Calculated properties

rearranged form of amorphous SiO2 with OH, after adsorbing 0.7 HCl per nm², removal of one surface atom as H2O(g), 1.45 nm² cell by r2SCAN+rVV10 (remark: not checked against measurements; a rebuilt layer, which a real surface needn't reach; an upper bound; one patch of a glass that a learned potential made) → lowest removal energy found among the sites, with any ligands supplied by the surface 1.02 eV
Ge(100)-(2×1) slab, one OH plus one H per dimer, every OH on the same row side, after F substitution of 3.1 OH per square nanometre, removal of one surface atom as GeF(g), cell area 1.28 nm² by RPBE//r2SCAN+rVV10 (remark: not checked against measurements; an upper bound) → lowest removal energy found among the sites, with any ligands supplied by the surface 3.63 eV
initially clean, unterminated 4H-SiC(11-20) after adsorbing 0.9 nm⁻² of S, removal of one surface atom as Si(g), cell area 1.07 nm² by r2SCAN+rVV10 (remark: not checked against measurements; an upper bound) → lowest removal energy found among the sites, with any ligands supplied by the surface 8.01 eV
diamond(111), with one H on each top C atom, after replacing 13.7 H per nm² by F, removal of one surface atom as CF(g), cell area 0.88 nm² by RPBE//r2SCAN+rVV10 (remark: not checked against measurements; an upper bound) → lowest removal energy found among the sites, with any ligands supplied by the surface 8.11 eV
Si(110), with one H on each top Si atom, after replacing 9.6 H per nm² by I, removal of one surface atom as SiI(g), 1.25 nm² cell by RPBE//r2SCAN+rVV10 (remark: not checked against measurements; a rebuilt layer, which a real surface needn't reach; an upper bound) → lowest removal energy found among the sites, with any ligands supplied by the surface 3.08 eV
TaN(100) slab (cubic polymorph), initially bare, with O surface coverage of 20.8 atoms per square nanometre, removal of one surface atom as Ta(g), cell area 0.77 nm² by r2SCAN+rVV10 (remark: not checked against measurements; a rebuilt layer, which a real surface needn't reach; an upper bound; r2SCAN+rVV10's magnetism here may be an artefact; the slab may be too thin; the starting surface has a lower form) → lowest removal energy found among the sites, with any ligands supplied by the surface 10.94 eV
initially bare InP(110), after adsorbing 12.2 O per nm², removal of one surface atom as In(g), 1.47 nm² cell by HSE06//r2SCAN+rVV10 (remark: not checked against measurements; a rebuilt layer, which a real surface needn't reach; an upper bound) → lowest removal energy found among the sites, with any ligands supplied by the surface 4.23 eV
initially adsorbate-free p(2×2) buckled-dimer Si0.5Ge0.5(100), bearing 19.6 adsorbed O atoms per nm², removal of one surface atom as Si(g), cell area 1.23 nm² by rev-vdW-DF2//r2SCAN+rVV10 (remark: not checked against measurements; a rebuilt layer, which a real surface needn't reach; an upper bound; one random arrangement of the alloy) → lowest removal energy found among the sites, with any ligands supplied by the surface 7.98 eV
Ru(10-10) surface carrying 13.1 adsorbed fluorine atoms per nm², with no termination before adsorption, removal of one surface atom as RuF5(g), cell area 0.92 nm² by rev-vdW-DF2//r2SCAN+rVV10 (remark: not checked against measurements; an upper bound; its electronic state is in doubt; r2SCAN+rVV10's magnetism here may be an artefact) → lowest removal energy found among the sites, with any ligands supplied by the surface 5.56 eV